Calculated properties

TaW4MoN6 (tantalum tungsten molybdenum nitride) (P3m1), arsenic-for-nitrogen substitution (site 2 of 6), substituted fraction x = 1/24 by SCAN+rVV10 (remark: doubtful: it includes the strain energy of another functional's geometry) -> ΔE_sub 1.0 eV
Y3ZnAl2 intermetallic (P4/mmm), nickel-for-aluminum substitution, substituted fraction x = 1/8 by BEEF-vdW -> ΔE_sub 0.4 eV
HfWRuC (hafnium tungsten ruthenium carbide) (P-6m2), chromium-for-tungsten substitution, substituted fraction x = 1/8 by WC (remark: doubtful: it includes the strain energy of another functional's geometry) -> ΔE_sub 0.4 eV
InAl2As2Sb (Pm), tin-for-indium substitution (next to 3 As and 1 Sb), substituted fraction x = 1/4 by LDA (remark: doubtful: it includes the strain energy of another functional's geometry) -> ΔE_sub 0.9 eV
Ag2Ga2SSe3 (C2), indium-for-gallium substitution, substituted fraction x = 1/8 by PET-OMat-S+D3(BJ) (machine-learned potential) -> ΔE_sub 0.3 eV
m-LaVO4, cadmium-for-vanadium substitution, substituted fraction x = 1/4 by GGA-PBEsol -> ΔE_sub 11.4 eV
Hf3Zr3CN3 (P1), tantalum-for-zirconium substitution (next to 2 C and 4 N), substituted fraction x = 1/9 by BEEF-vdW (remark: doubtful: it includes the strain energy of another functional's geometry) -> ΔE_sub 1.2 eV
Zr6AlTe2 (P31m), Br substituting for Te, 1 in 6 by LDA (remark: doubtful: it includes the strain energy of another functional's geometry) -> ΔE_sub 1.0 eV
CdZnSeTe (Pmn21), gallium-for-zinc substitution, substituted fraction x = 1/8 by HSE -> ΔE_sub 1.4 eV
Hf2Ti2GeSi7 (C2), zinc-for-germanium substitution, substituted fraction x = 1/4 by HSE -> ΔE_sub 0.9 eV
theta-TaN (P-6m2), zinc-for-tantalum substitution, substituted fraction x = 1/18 by GGA-PBEsol -> ΔE_sub 4.2 eV
C54 TiSi2 (Fddd), silver-for-silicon substitution, substituted fraction x = 1/24 by GGA-PBEsol -> ΔE_sub 2.4 eV
Ag3BiTe4 (silver bismuth telluride) (C2/m), sulfur-for-tellurium substitution (next to 4 Ag and 2 Bi), substituted fraction x = 1/12 by GGA-PBEsol -> ΔE_sub 0.0 eV
TiO (Pm), N substituting for O (site 1 of 9), 1 in 18 by GGA-PBEsol -> ΔE_sub 1.7 eV
Ti3SnO8 (titanium tin oxide) (P2), fluorine-for-oxygen substitution (site 2 of 4), substituted fraction x = 1/32 by r2SCAN+D3(BJ)-ATM (remark: doubtful: it includes the strain energy of another functional's geometry) -> ΔE_sub -0.2 eV
NiAs-type AuSn, titanium-for-tin substitution, substituted fraction x = 1/16 by SevenNet-l3i5 (machine-learned potential) -> ΔE_sub 0.3 eV
Ti3Mo3PtAl intermetallic (R3), cadmium-for-aluminum substitution, substituted fraction x = 1/4 by HSE -> ΔE_sub 1.7 eV
In4Al3As2Sb5 (Cm), cadmium-for-aluminum substitution (next to 4 Sb), substituted fraction x = 1/9 by GGA-PBEsol -> ΔE_sub 0.6 eV
Mg3La4Ag (P4/mmm), Hg substituting for Ag, 1 in 4 by r2SCAN+SOC (remark: doubtful: it includes the strain energy of another functional's geometry) -> ΔE_sub -0.8 eV
Ni2SnAs (nickel tin arsenide) (Pmmn), cadmium-for-tin substitution, substituted fraction x = 1/8 by SevenNet-l3i5 (machine-learned potential) -> ΔE_sub 0.6 eV
MnGa5 intermetallic (I4/mcm), zinc-for-gallium substitution (9-fold site), substituted fraction x = 1/20 by HSE (remark: doubtful: it includes the strain energy of another functional's geometry) -> ΔE_sub 0.0 eV
YRu2GeP (I4mm), nickel-for-ruthenium substitution, substituted fraction x = 1/10 by GGA-PBEsol -> ΔE_sub 0.3 eV
Mg14CuBi intermetallic (P-6m2), lithium-for-magnesium substitution (next to 12 Mg), substituted fraction x = 1/28 by vdW-DF3-opt1 (remark: doubtful: it includes the strain energy of another functional's geometry) -> ΔE_sub -0.2 eV
W3Si5C8 (Pm), B substituting for C (site 7 of 8), 1 in 16 by PET-MAD-S 1.6 (machine-learned potential) -> ΔE_sub 0.8 eV
Zr5BN4 (I4/m), hafnium-for-zirconium substitution (next to 1 B and 5 N), substituted fraction x = 1/15 by PET-MAD-S 1.6 (machine-learned potential) -> ΔE_sub 0.0 eV
Sr2Pt4Ga3Bi intermetallic (C222), lithium-for-gallium substitution (4-fold site), substituted fraction x = 1/9 by GGA-PBEsol -> ΔE_sub -0.4 eV
In7NP6 (Cm), silicon-for-indium substitution (site 3 of 7), substituted fraction x = 1/21 by GGA-PBEsol (remark: doubtful) -> ΔE_sub 0.3 eV
Ba7Sr4Ca intermetallic (P-3m1), yttrium-for-strontium substitution (site 1 of 2), substituted fraction x = 1/16 by r²SCAN (remark: doubtful: the cells may be in different spin or electronic states, so their differences needn't come from the stated change) -> ΔE_sub -0.3 eV
RuIr3 intermetallic (P4/mmm), copper-for-iridium substitution (next to 8 Ir and 4 Ru), substituted fraction x = 1/24 by PET-OMat-S (machine-learned potential) -> ΔE_sub 0.8 eV
TaPd intermetallic (P4/nmm), arsenic-for-tantalum substitution, substituted fraction x = 1/16 by r2SCAN+SOC -> ΔE_sub 0.6 eV
alpha-PbO2, gallium-for-lead substitution, substituted fraction x = 1/8 by r²SCAN -> ΔE_sub -0.6 eV
Zr2PtSi2 (P4/mbm), Ir substituting for Pt, 1 in 6 by r2SCAN+SOC -> ΔE_sub -0.1 eV